## HfIrGe (Pnma), neutral point defect Ir_i, supercell of 24 atoms
HSE06 hybrid DFT results
density of states within about 0.4 eV of the Fermi level: 0.282 states/eV per atom

## ScAgAs2 (P4/nmm), (101) surface, 10.7 Å film
r2SCAN+SOC results
work function: 3.37 eV

## Pd3Sn2S2 (I213), Te substituting for S, 1 in 8
r2SCAN meta-GGA results
lattice constant a: 8.306 Å
mean distance from the doped site to its 3 nearest neighbours: 2.584 Å
change in volume per atom: 3.023 %

## Ga2SeS (P-6m2), Hg substituting for Ga (site 2 of 4), 1 in 24
HSE06+D3(BJ) results
remark: doubtful: the moment doesn't fit the electron count, so bands are partly filled on this k-mesh
theoretical widest gap near the Fermi level: 1.283 eV
theoretical gap between filled and empty levels: 0.000 eV
net spin moment of the cell: 0.500 μB
largest spin moment on one atom: 0.061 μB

## Cd2Zn3Te5 (Cm), point defect Cu_Cd (site 2 of 2), 1-in-6 replacement
DFT-LDA results
remark: doubtful: it includes the strain energy of another functional's geometry
substitution energy: 1.00 eV

## Rb4K2Fe2O5 (Cm), point defect In_Fe (site 1 of 2), 1-in-4 replacement
GGA-PBEsol results
net spin moment of the cell: 5 μB
largest spin moment on one atom: 3.278 μB

## Li4CaSb2 (R-3m), (11-20) surface, 9.3 Å film
HSE06 hybrid DFT results
electron affinity: 2.66 eV

## GaGe2Bi, slab model of the (110) surface, approximately 8 Å thick, with Sn on the outermost Bi sites
r2SCAN meta-GGA results
work function: 4.50 eV

## NbFeNiGa (I-4m2), neutral point defect Fe_Nb, supercell of 32 atoms
r2SCAN meta-GGA results
remark: doubtful: the cells may be in different spin or electronic states, so their differences needn't come from the stated change
density of states within about 0.4 eV of the Fermi level: 0.735 states/eV per atom
net spin moment of the cell: 17.83 μB

## VW3CN3 (P3m1)
mBEEF results
density of states within about 0.2 eV of the Fermi level: 0.431 states/eV per atom

## Ga12Al6O2N13As3 (Cm), two dopants in close proximity
GGA-PBEsol results
remark: doubtful: the cells may differ in a second way, such as a distortion that only some of them made, so their differences needn't come from the stated change
interaction energy of the pair (negative for attraction): -0.927 eV

## Hf3Ni2Zn9(010) surface (Immm), 9.1-Å-thick slab
mBEEF results
theoretical band gap: 0.00 eV

## CaLaPdCu (Amm2)
HSE12 results
density of states within about 0.4 eV of the Fermi level: 0.518 states/eV per atom

## LaCuCdAs2 (P3m1), neutral point defect V_La, 45-atom simulation cell, with respect to the elemental phases
r2SCAN meta-GGA results
remark: doubtful
formation energy: 5.48 eV

## NbWS3Se (P2_1/m), two-dimensional crystal, 1 ML
rVV10 results
formation energy: -0.84 eV/atom

## Zr4Au4AlGa3 (P-43m)
r2SCAN meta-GGA results
volume: 20.6 Å³/atom

## B4PAsSb2 (Pmm2), point defect S_As, 1-in-8 replacement
PET-OMAD-S+D3(BJ) (machine-learned potential) results
substitution energy: 0.36 eV

## Ru4CoAl5 (P4/mmm), (110) surface, 6.3 Å film
r2SCAN+rVV10 results
net magnetic moment: 0.18 μB/atom

## 4H-PbI2 (P63mc), sheet, 2 layers
r2SCAN+D3(BJ) results
mean distance to the nearest neighbour: 3.244 Å
height between the outermost atoms: 10.87 Å
mean spacing of the layers: 7.111 Å

## ZrTi3Te8 (R-3m)
DFT-LDA results
volume: 27.3 Å³/atom

## Ti3CuZn2(110) surface (P4/mmm), 5.9-Å-thick slab
HSE06 hybrid DFT results
density of states within about 0.2 eV of the Fermi level: 0.777 states/eV per atom

## ScGa3Al2P6 (C222)
PET-OMAD-S (machine-learned potential) results
transverse speed of sound in a polycrystal: 2.981 km/s
elastic Debye temperature: 360.1 K

## GeSiC2 (R3m), neutral point defect V_Ge, supercell of 28 atoms
r2SCAN+D3(BJ) results
remark: doubtful: a label or description may not fit the structure that was computed
mean outward shift of the defect site's first shell of neighbours: 0.163 Å

## Ga6AlBAs8 (Pm), neutral point defect H_i, 32-atom simulation cell, with respect to the elemental phases
DFT-LDA results
remark: doubtful: it includes the strain energy of another functional's geometry
formation energy: -0.04 eV

## V6WO12(11-20) surface (R-3), 8.9-Å-thick slab
HSE06 hybrid DFT results
electron affinity: 2.69 eV

## Rb4Au2O(010) surface (C2/m), 8.7-Å-thick slab
HSE06 hybrid DFT results
mean distance to the nearest neighbour: 2.705 Å
distance between the film's outermost nuclei: 7.256 Å
shortest distance between two atoms: 2.500 Å

## Ba2In3GaO8 (R-3m)
HSE06 hybrid DFT results
theoretical band gap: 2.91 eV

## W4Se5Te3 (P3m1)
r2SCAN+D3(BJ) results
theoretical gap between filled and empty levels: 0.050 eV

## ZnBi2F12, point defect O_F (site 2 of 6) in a sheet, 8.33% O-doped
HISS results
ionization energy: 12.37 eV

## Mo3Rh5 (Amm2), neutral Rh vacancy (site 1 of 3), 32-atom cell
HISS results
density of states within about 0.4 eV of the Fermi level: 0.592 states/eV per atom

## MnNi2Al4 (R-3m), point defect Cu_Ni, 1-in-8 replacement
GGA-PBEsol results
lattice constant a: 4.043 Å
lattice constant c: 19.57 Å
mean distance from the doped site to its 11 nearest neighbours: 2.590 Å
change in volume per atom: 0.438 %

## H2Cu3O2F4 (P2_1/c), neutral point defect V_O, supercell of 44 atoms
r2SCAN meta-GGA results
remark: not the ground state
theoretical widest gap near the Fermi level: 0.373 eV
theoretical gap between filled and empty levels: 0.043 eV